Simulation summary

According to HSE06, InAl₂B₂As₅ (R3m) has a formation energy per atom of -0.07 eV per atom.